According to DD-PBE0 on HSE06 geometries, the C–vacancy complex (C_B–V_B) in cubic boron nitride (charge 0, spin 1, about Cs symmetry, nucleus: B with 4 N at 1.52 to 1.59 Å, 1.52 Å from the atom with the most spin, mean of 2 alike) has a ¹¹B isotropic HFCC of -7.15 MHz, a dipolar hyperfine coupling T of ¹¹B (A∥ = a_iso + 2T) of 1.42 MHz, a ¹¹B nuclear quadrupole coupling eQV_zz/h of -0.45 MHz and a Voronoi spin population of the atom of -0.002 electrons.